## Mg₉Y [R-3m]
r²SCAN results
mass density: 2.15 g/cm³
formation energy ΔE_cp relative to the most competing phases: 66 meV atom⁻¹
cohesive energy: 1.93 eV atom⁻¹
DOS(E_F): 0.51 per eV per atom

## vanadium dioxide chloride [Pnma]
r²SCAN+rVV10 results
average volume per atom: 16.6 Å3/atom

## TaK₂SbO₆ [Fm-3m]
HSE results
calculated VBM–CBM gap: 4.50 eV

## HgGeSe₃ (100) surface [P222₁]
r²SCAN+rVV10 results
surface energy σ: 0.26 J/m^2

## Na3NbO4 [P2/c]
HSE results
calculated VBM–CBM gap: 5.58 eV

## Zn3Ge2Te5 [Cm]
r²SCAN results
calculated Kane energy at the minimum direct band gap: 3.82 eV

## Cd₂NbTi [P4mm]
r²SCAN results
remark: the magnetic order is undecided
net spin moment: 0.18 μ_B/atom

## SnScSbO₆ [Cmmm]
r²SCAN results
heat of formation: -2.31 eV atom⁻¹

## InScO₃ [R3c]
r²SCANh results
average volume per atom: 12.1 Å3/atom

## In₂Cs₂Sb₂I (001) surface [Immm]
r²SCAN+rVV10 results
surface energy σ: 0.26 J/m^2

## Be₄Au₃Pd [R3]
r²SCAN results
electron-phonon resistivity at 300 K: 18.0 μΩ cm

## Rb₂Ge₄O₉ [P6₃/m]
r²SCAN0 results
remark: without LO-TO splitting
highest Γ-point phonon frequency: 1002 cm^-1

## Na2GeS3 [Cmc21]
HSE results
calculated minimum direct band gap: 3.63 eV

## K6Cd3V4S16 [I-43d]
r²SCAN results
B_0: 24 GPa

## AlTi₂N MAX phase
r²SCAN results
net spin moment: 0.00 μ_B/atom

## Hf₅Ca₂O₁₂ [C2]
HSE results
net spin moment: 0.00 μ_B/atom